Computed values

At the DFT (r2SCAN) level, TaSbNbAsO10 (Amm2) (remark: doubtful: it includes the strain energy of another functional's geometry) shows a ΔH_mix relative to Ta₂NbAsO₁₀ (Amm2) and Sb₂NbAsO₁₀ (Amm2) of -0.254 meV per atom.